DFT results

stannite-type Cu2SiTe4Zn; r2SCAN; volume 27 Å³ per atom
Ir2RuSi2 [P-3m1]; r2SCAN; formation enthalpy -0.6 eV/atom
GaSbSr4 [Pmn21]; r2SCAN+rVV10; computed band-gap energy 0.0 eV
Hf24AlGe15 [Imm2]; r2SCAN; compression modulus 140 GPa
Bi2CuFeO6 [R3]; r2SCAN+U; mass density 8.70 g/cm³
AlPSeZn [R3m], (01-18) slab; HSE06, as a correction to r2SCAN+rVV10; IP_HSE06 6.26 eV; HSE06 electron affinity of the most stable surface 3.40 eV
scheelite SrWO4 [I41/a]; HSE06; computed band-gap energy 6.2 eV
CTa3V3 [Fd-3m], (111) slab; r2SCAN; ΔE_F* (r2SCAN) -3.046 eV
Se2TeZn3 [Imm2]; r2SCAN+rVV10; compression modulus 62 GPa
Ga7Gd24O48Sc [Cm]; HSE06; computed fundamental gap including spin–orbit effects 5.28 eV
InO8P2Y [I-4m2]; HSE06; magnetic moment per atom 0.0 μ_B/atom
MgN5Zr4 [I4/m]; r2SCAN; γ (most stable face and termination) 1.55 J/m^2; work function of the most stable termination of the lowest-energy surface 2.06 eV
BaLa2O7Sc2 [I4/mmm]; r2SCAN; modulus of rigidity (G) 78 GPa; elastic modulus 200 GPa
PdY3 [Pnma]; r2SCAN; max. atomic moment 0.07 μB; magnetization 0.07 T; unsigned degree of spin polarisation at EF 7 %
Ni3Si4 [R-3m], (10-11) surface, no spin; r2SCAN; γ_surf 1.6 J/m^2
As2CaP [P-1]; HSE06; computed band-gap energy 0.2 eV